Calculated properties

DD-r2SCANH run on Be2SiO4 (R-3) finished: excess of the least direct gap over the band gap by DD-r2SCANH = 0.06 eV